* monoclinic TiSnS<sub>3</sub>Se (Cm, monoclinic), two-dimensional structure, 1 layer: r²SCAN (remark: doubtful) E<sub>vac</sub> − E<sub>VBM</sub> 6.43 eV
* (11-20) rhombohedral ZnInPS surface (R3m, rhombohedral), 12.0 Å film: LDA E<sub>vac</sub> − E<sub>VBM</sub> 5.63 eV